Simulation summary

Within ωB97M-V//ωB97X-D3(BJ), gaseous Ru(allyl)Br⁺ (quartet, cation of: (allyl)bromoruthenium) (remark: a ground state's spin is unsure) is found to have an electronic energy of the doublet relative to the quartet of 0.03 eV.

An O atom (neighbours Ga at 1.89 Å (which has 4 O), Zn at 1.97 Å (5 O), Zn at 2.06 Å (4 O), In at 2.63 Å (6 O); 2.02 Å from the defect) at an O vacancy (charge +2; the missing O was bonded to 2 In and 2 Zn; nearest metals Zn at 2.0 Å, In at 2.4 Å, In at 2.4 Å, Zn at 3.0 Å and Ga at 3.4 Å) in amorphous phase of In-Ga-Zn-O with 1:1:2 cation stoichiometry (1 eV smearing, energy calibration from the experimental ZnO peak position) was studied in r2SCAN with a full core hole (remark: such values missed their lab check; a learned potential made the glass; includes a lasting rearrangement of the glass), where its onset of the O K-edge absorption (where the cross-section reaches 0.25 Mb) equals 531.71 eV, its centroid of the O K-edge absorption (over 528 to 548 eV) equals 538.32 eV, its peak energy of the O K-edge absorption (1st of 2 peaks) equals 532.8 eV and its peak energy of the O K-edge absorption (2nd of 2 peaks) equals 535.5 eV.

MoCl5 adsorbed on a full inhibitor layer of benzoic acid (bound by PhCOOH + NH2* → C7H5O2* + NH3; 4.3 per nm²) on amorphous Si3N4 with 4.3×10¹⁴ cm⁻² NH2 and 4.3×10¹⁴ cm⁻² NH (supercell area of 1.16 nm²) was studied in HSE06-D3(BJ)//r2SCAN+rVV10 (remark: not checked against measurements; its electronic state is in doubt; one patch of a glass that a learned potential made; the slab has a lower form), where its molecular adsorption energy (negative if bound) equals -0.56 eV.

Within RPBE on rescaled rev-vdW-DF2 geometries, a substitutional platinum impurity on a host site 4.6 Å below the stepped (211) face of iridium (remark: the same calculation in rev-vdW-DF2 missed its lab check on pure metals) is found to have a substitution energy (Pt taken from solid Pt, Ir returned to solid Ir) of 0.27 eV.

the gas-phase dissociative ionization e⁻ + N2H2 → N2H + H⁺ + 2 e⁻ (parent molecule: diazene) was studied in CCSD(T)//ωB97X-D3(BJ), where its thermochemical threshold energy at 0 K equals 16.27 eV.

Within rev-vdW-DF2, MoHO2Br* + H* → MoO2Br* + H2* on Mo(110) (remark: this method puts whole depositions too far uphill) is found to have a reaction energy (each species adsorbed separately) of 0.86 eV.

Within HSE06 on r2SCAN+rVV10 geometries, the 180° polarization domain wall on the (010) plane of orthorhombic Hf0.5Zr0.5O2 (space group No. 29, Pca2_1) (with the tetragonal pattern reversed and the polar layers shifted by half a cell, cations ordered in planes that alternate along c, at -2% biaxial strain across the polar axis) (remark: not checked against measurements) is found to have a wall energy of 330.1 mJ/m² and a barrier for the whole wall to move one step (with oxygen staying in its cation tetrahedron) of 269.5 mJ/m².

Within optB88-vdW//r2SCAN+rVV10, the reaction [C5H7O2]* + Ru(cymene)(chd) → [C5H7O2]Ru(cymene)* + chd (Ru(cymene)(chd) = (1,3-cyclohexadiene)(p-cymene)ruthenium) at a full inhibitor layer of acetylacetone (enol) (bound by Hacac → C5H7O2* + ½ H2; 2.5 per nm²) on bare Ru(0001) (1.57 nm² cell) (remark: not checked against measurements; other bonds change too) is found to have a reaction energy (from the separated reactants to the separated products) of 1.97 eV.

The P(Si)–V(Si) center in 4H-SiC (4H polytype, charge -2, spin 1/2, on the hexagonal site of Si and the quasi-cubic site of Si, about C1 symmetry, nucleus: Si with 4 C at 1.83 to 1.90 Å, 1.83 Å from the atom with the most spin) was studied in r2SCAN on HSE06 geometries (remark: the isotropic part lacks core polarization), where its isotropic ²⁹Si hyperfine coupling a equals 31.4 MHz and its axial ²⁹Si hyperfine coupling b (A∥ = a + 2b) equals 0.76 MHz.

Within r2SCAN meta-GGA, V at the Cu(111)/β-Si3N4(0001) coincidence interface (one solute per 0.50 nm² of interface, lattice-matched at 9:1 surface cells with a 0° twist, mismatch strain of -0.3% and -0.3% taken up by Si3N4) (remark: this method missed its lab check; an idealized interface, with no sites tried inside the Si3N4; the fracture surfaces are metastable; the conductor would break within itself first) is found to have a Rice-Wang change in the work of separation per solute atom (negative if embrittling) (solute on the Cu fracture surface) of 0.76 eV and a change in the work of separation per area (solute on the Cu fracture surface) of 0.24 J/m².

gaseous CoCl2(PMe3) (name: dichloro(trimethylphosphine)cobalt) was studied in binary-encounter-Bethe (BEB) theory on Hartree-Fock orbitals with an ωB97M-V threshold (remark: not checked against measurements; its ionization threshold is unsure; Hartree-Fock's electronic state may differ from DFT's), where its electron-impact ionization rate coefficient (Maxwellian electrons, kT = 2 eV) equals 4.2e-16 m³/s, its electron-impact ionization rate coefficient (Maxwellian electrons, kT = 3 eV) equals 3.7e-15 m³/s, its electron-impact ionization rate coefficient (Maxwellian electrons, kT = 5 eV) equals 2.5e-14 m³/s and its electron-impact ionization rate coefficient (Maxwellian electrons, kT = 10 eV) equals 1.4e-13 m³/s.

The H(Se) defect in As1 Ge1 Se1 [Pnna] (using elemental reference phases for the atomic chemical potentials) was studied in rev-vdW-DF2 with HSE06 band edges (remark: not checked against measurements), where its formation energy with Fermi level in mid gap equals 1.88 eV and its most stable charge with Fermi level in mid gap equals 1 e.

a substrate-free alpha-Al2O3 film (R-3c corundum) with (01-12) orientation and 8 layers of cations (1 adsorbed HF per face per 24 Å² surface unit cell, indices based on a 4.8 × 4.8 × 13.0 Å unit cell) was studied in r2SCAN+rVV10 (remark: not checked against measurements), where its surface energy (mean of both faces, relative to the crystal and free HF at 0 K) equals 0.66 J/m², its energy relative to the bulk α (corundum, R-3c) phase and free HF at 0 K equals 126.0 meV per cation and its energy change from the bare film (per HF taken up, negative if favorable) equals -2.311 eV.

Within r2SCAN meta-GGA, an O atom (bonded to 1 Ga and 2 Zn at 1.82 to 1.91 Å) in low-density a-InGaZnO4 (ρ = 5.53 g/cm³) (quenched sample no. 2, free of defects) (remark: such values missed their lab check; a learned potential made the glass) is found to have a quadrupole coupling C_Q of ¹⁷O of 5.34 MHz and a field-gradient asymmetry η of 0.33.

The etch step (*O)Si(OH)3 + H2O(g) + H2O(g) → *OH + H2O(g) + Si(OH)4(g) (H2O breaking the last Si-O back bond, with a second H2O as the proton's relay; once the site has reacted with 2 H2O) on a-SiO2 (4.1 OH/nm²) (initial d(Si-O) = 1.61, 1.61, 1.63, 1.65 Å at the reacting Si, 1.63 Å bond broken, cell area 1.45 nm²) was studied in HSE06-D3(BJ)//r2SCAN+rVV10 (remark: r2SCAN+rVV10 missed its lab check on barriers; a higher saddle may lie on the way; one patch of a glass that a learned potential made; one site of one small amorphous model; the surface is metastable, as it has a lower form), where its activation barrier (from the adsorbed state) equals 1.70 eV, its transition-state energy (relative to the separated reactants) equals 0.36 eV, its reverse barrier (from the adsorbed products) equals 1.17 eV and its overall barrier (largest rise from any state to a later one, desorption included) equals 2.08 eV.

S1 Sb3 Zr5 [P63/mcm] (structure optimized with r2SCAN) was studied in LAK + Boltzmann transport with a constant mean free path (remark: the same calculation in r2SCAN missed its lab check; so anisotropic that a polycrystal's value can lie far from the mean), where its apparent carrier density from the size of the mean Hall coefficient at 295 K equals 0.830 ×10²² cm⁻³ and its Hall mobility at 295 K per nm of mean free path equals 3.11 cm²/(V s).

A Ga atom (bonded to 4 O; 3.09 Å from the defect) at an O vacancy (charge 0; the missing O was bonded to 2 In and 2 Ga; nearest metals In at 2.0 Å, In at 2.0 Å, Ga at 2.1 Å, Ga at 2.5 Å and Ga at 3.1 Å) in amorphous In-Ga mixed oxide with a molar In-to-Ga ratio of 1:5 was studied in r2SCAN meta-GGA (remark: not checked against measurements; a learned potential made the glass; with the core hole its sign may differ), where its initial-state Ga 1s binding-energy shift (relative to its element's mean in the defect-free film) equals -0.35 eV and its initial-state Ga 1s binding-energy shift (relative to the same atom without the defect) equals 0.06 eV.

A Ga atom (neighbours O at 1.83, 1.90 and 1.90 Å; nearest metal Zn at 2.93 Å; 1.81 Å from the defect) with the most spin in its sphere at an O vacancy (charge +1; the missing O was bonded to 2 Ga and 1 Zn; nearest metals Ga at 1.8 Å, Zn at 2.2 Å, Ga at 2.3 Å, Zn at 3.1 Å and Ga at 3.1 Å) in amorphous phase of In-Ga-Zn-O with 1:3:6 cation stoichiometry was studied in r2SCAN meta-GGA (remark: not checked against measurements; a learned potential made the glass; it may ionize in a larger cell; this method's Ga and In couplings were 30 to 70% too small in two measured radicals; the isotropic part lacks core polarization; this form is never the stable one in HSE06), where its isotropic ⁶⁹Ga hyperfine coupling equals 2635 MHz, its principal ⁶⁹Ga hyperfine value (smallest in size) equals 2567 MHz, its principal ⁶⁹Ga hyperfine value (middle in size) equals 2568 MHz and its principal ⁶⁹Ga hyperfine value (largest in size) equals 2769 MHz.

Within r2SCAN+rVV10, one Co adatom on unsupported graphene with a tri-vacancy (activated state for permeation through the membrane) is found to have a distance from the sheet's mid-plane of 0.05 Å, a Bader charge of Co of 0.89 e, a Hirshfeld moment of Co of 1.38 μB, a net spin moment of 1 μB, a shortest Co-C distance of 1.81 Å and a deformation energy of the sheet of 1.52 eV.

Within r2SCAN meta-GGA, the Ni(B) defect in titanium boride (TiB2) [P6/mmm] (remark: not checked against measurements; may not be converged with the cell's size) is found to have a solution energy (against bulk Ni and bulk B) of 2.95 eV.

Within TASK, a V_Ge center in the near-interface region of SiO2-on-Si0.75Ge0.25(001) with Si0.75Ge0.25 strained in plane to Si (2.1 Å into Si0.75Ge0.25 from interface no. 1, site having 1 Ge and 3 Si atoms as bonding partners) (remark: one site in one model; one charge is only metastable; the defect moves or rebonds away from this site; includes a wider rearrangement of the stack; the same calculation in HSE06 missed its lab check) is found to have a transition level above valence band of Si0.75Ge0.25 (+1/0) of -0.18 eV.

The reaction OH* + Hacac → acac* + H2O (Hacac = acetylacetone (enol)) on TiN(111) + 1 ML O (next-layer N sites) + 1/3 ML H (on O) (supercell area of 0.93 nm²) was studied in r2SCAN+rVV10, where its length of the new Ti-O bond in the product equals 2.16 Å.

Within r2SCAN with semicore states, an In atom (bonded to 6 O at 2.05 to 2.41 Å) in amorphous In-Ga mixed oxide with a molar In-to-Ga ratio of 1:2 (quenched sample no. 1, free of defects) (remark: such values missed their lab check, which had only other elements; a learned potential made the glass) is found to have a quadrupole coupling C_Q of ¹¹⁵In of -347 MHz.

Within ωB97M-V/SMD//B3LYP-D4, the aqueous cleavage of the Ge-Sn bond of GeH3-SnH3 (a cluster model of GeSn) by HF2⁻ (3 further explicit waters, etchant at 1 mol/L, direct path with no adduct) (remark: this method missed its lab check; no saddle was found, so a constrained structure stands in for it) is found to have a Gibbs energy of the first transition state relative to the separated reactants (Ge-F forms and Ge-Sn breaks, 25 °C) of 119.7 kJ/mol and a Gibbs energy of the second transition state relative to the separated reactants (Ge-O forms, 25 °C) of 119.2 kJ/mol.